Calculated properties

Calculations on ordered Mg<sub>0.4</sub>Zn<sub>0.6</sub>O (space group Cm, no. 8) (+0.5% uniaxial strain along [100]) with LDA (remark: doubtful) yield a directionally averaged hole effective mass (harmonic mean) of 0.735 m₀.
With LDA, we obtain for Sn2Pb2SSe3 (space group Pm) a directionally averaged hole effective mass (harmonic mean) of 0.359 m₀.
Calculations on Ti<sub>2</sub>HfSr<sub>3</sub>O<sub>9</sub> (space group P4/mmm, no. 123) (+1% biaxial strain in the (100) plane, other dimensions held) with r2SCAN yield a directionally averaged hole effective mass (harmonic mean) of 1.445 m₀, a strain-induced change in total energy of 3.168 meV atom⁻¹ and an average in-plane stress (σ<sub>xx</sub> + σ<sub>yy</sub>)/2 (tensile > 0) of 4.293 GPa.
With PBEsol, we obtain for MgCdSSe (space group R3m) (+0.75% uniaxial strain along [11-20]) a directionally averaged hole effective mass (harmonic mean) of 0.391 m₀, a strain-induced change in total energy of 0.181 meV atom⁻¹ and a tension-positive uniaxial stress of 0.346 GPa.
Calculations on kalsilite (KAlSiO4) (space group P63) with WC yield a directionally averaged hole effective mass (harmonic mean) of 1.892 m₀.
With GFN1-xTB (tight binding), we obtain for W3MoSe8 (space group Pmm2) (+4.5% biaxial strain in the (010) plane) a directionally averaged hole effective mass (harmonic mean) of 0.584 m₀, a strain-induced change in total energy of 42.35 meV atom⁻¹ and an average in-plane stress (σ<sub>xx</sub> + σ<sub>yy</sub>)/2 (tensile > 0) of 7.341 GPa.
Calculations on LaAlO3 (space group Imma) (at 4.5 GPa) with PBEsol (remark: doubtful) yield a directionally averaged hole effective mass (harmonic mean) of 1.528 m₀.
With LAK, we obtain for wurtzite GaP (space group P63mc) a directionally averaged hole effective mass (harmonic mean) of 0.300 m₀, a G<sub>Hill</sub> of 68.55 GPa, an aggregate Young's modulus Y (VRH) of 166.4 GPa, a C11 of 193.3 GPa and a C12 of 55.40 GPa. In experiments on GaP (F-43m), the shear modulus is 56.5 GPa and the Young's modulus is 142 GPa. In experiments on GaP (cubic, F-43m), the hole mass is 0.6 m_e.
With PBE, we obtain for BaSrZr2O6 (space group P4/mmm) (remark: doubtful) a directionally averaged hole effective mass (harmonic mean) of 1.257 m₀.
Calculations on SnPbCs<sub>2</sub>Cl<sub>6</sub> (space group P4/mmm, no. 123) with PBE yield a directionally averaged hole effective mass (harmonic mean) of 0.118 m₀.
Calculations on Na<sub>2</sub>Si<sub>2</sub>O<sub>5</sub> (space group Ccc2, no. 37) (+1% biaxial strain in the (001) plane, other dimensions held) with r2SCAN (remark: doubtful) yield a directionally averaged hole effective mass (harmonic mean) of 3.891 m₀.
With r²SCAN+D3(BJ), we obtain for PbSiAs<sub>2</sub> (space group R3m, no. 160) (remark: doubtful: the gap is so narrow that the bands may be inverted) a directionally averaged hole effective mass (harmonic mean) of 0.379 m₀.